formula & space group & case & functional & result \\
\hline
Ni6Cu7Al & Amm2 & Au substituting for Ni (site 6 of 6), 16.7% Au & DFT-PBEsol & a-axis length 4.126 angstrom; lattice parameter b 2.605 angstrom; c lattice constant 30.20 angstrom; ⟨dNN⟩ (dopant site, 12-fold coordination) 2.633 angstrom; relative change in volume per atom 5.242 % \\
chalcopyrite cadmium tin phosphide & I-42d & Na(Cd), site fraction 1/10 & DFT-r2SCAN & a-axis length 5.957 angstrom; c lattice constant 11.57 angstrom; ⟨dNN⟩ (dopant site, 4-fold coordination) 2.676 angstrom; relative change in volume per atom 0.593 % \\